First-principles data

amorphous HfO2 surface with an OH density of 6.7 nm⁻², reaction HfCl4 → HfCl3* + Cl* at a full inhibitor layer of butyltrihydroxysilane (bound by Si(nBu)(OH)3 + OH* → SiC4H11O3* + H2O; 4.2 per nm²), less one molecule per cell,, lateral cell area 1.19 nm², under 10 Pa of gas; transition-state theory on optB88-vdW//r²SCAN+rVV10 (remark: not checked against measurements; from a constrained structure, not a true saddle; one patch of a glass that a learned potential made; other bonds change too; the inhibitors move aside, over an unknown barrier; the product can fall back, so it assumes a further step that takes 1 s; the reference layer relaxed to a lower form; the top may be a constrained point on the way into the layer; with estimated vibrations); log10(net TOF / s⁻¹) at 150 °C, without competing reactions: -1.7; log10(net TOF / s⁻¹) at 250 °C, without competing reactions: -1.4; log10(net TOF / s⁻¹) at 350 °C, without competing reactions: -1.5
bare W(110), reaction Ru(acac)3 → Ru(acac)2* + acac* (Ru(acac)3 = tris(acetylacetonato)ruthenium), 1.48 nm² cell, gas at 10 Pa; transition-state theory on optB88-vdW//r²SCAN+rVV10 (remark: r2SCAN+rVV10 missed its lab check on sticking probabilities; a higher saddle may lie on the way; a lower path may exist; a structure isn't fully relaxed; crowded by its periodic images; the adsorbed molecule has a nearly broken bond; the product can fall back, so it assumes a further step that takes 1 s); log10(net TOF / s⁻¹) at 150 °C, without competing reactions: -1.0; log10(net TOF / s⁻¹) at 250 °C, without competing reactions: -0.3; log10(net TOF / s⁻¹) at 350 °C, without competing reactions: 0.1; log10(net TOF / s⁻¹) at 450 °C, without competing reactions: 0.4
clean Ru(0001) surface, reaction Hf(MeCp)2Me2 → C14H19Hf* + H* (by C-H scission; Hf(MeCp)2Me2 = dimethylbis(methylcyclopentadienyl)hafnium) at a full inhibitor layer of aniline (bound by aniline → C6H6N* + ½ H2; 1.9 per nm²), less one molecule per cell,, lateral cell area 1.57 nm², under 10 Pa of gas; transition-state theory on rev-vdW-DF2//r²SCAN+rVV10 (remark: not checked against measurements; assumes that the H is carried off; with estimated vibrations); log10(net TOF / s⁻¹) at 150 °C, without competing reactions: 4.1; log10(net TOF / s⁻¹) at 250 °C, without competing reactions: 4.1; log10(net TOF / s⁻¹) at 350 °C, without competing reactions: 4.0
clean Cu(111) surface, reaction SiH2(NEt2)2 → C8H21N2Si* + H* (by C-H scission; SiH2(NEt2)2 = bis(diethylamino)silane) at a full inhibitor layer of butanethiol (bound by BuSH → C4H9S* + ½ H2; 6.1 per nm²), less one molecule per cell,, lateral cell area 1.48 nm², under 10 Pa of gas; transition-state theory on rev-vdW-DF2//r²SCAN+rVV10 (remark: not checked against measurements; an unconfirmed saddle; assumes that the H is carried off; with estimated vibrations); log10(net TOF / s⁻¹) at 150 °C, without competing reactions: -24.6; log10(net TOF / s⁻¹) at 250 °C, without competing reactions: -20.4; log10(net TOF / s⁻¹) at 350 °C, without competing reactions: -17.6